Simulation summary

Crystal & Space group & Theory & Theoretical E$_g$ [eV] \\
\hline
Cu8 In1 Sn1 Y2 & P$\bar{4}$m2 & r2SCAN & 0.00 \\